* O-site vacancy in a low-density amorphous InGaZnO4 model (5.24 g/cm³), structure 3, 168 atoms per cell, EF = EC, μ = ½E(O2): HISS (remark: a learned potential made the glass; not checked against measurements; corrected for the glass's own relaxation) E_form (q = +2, most stable site) 2.73 eV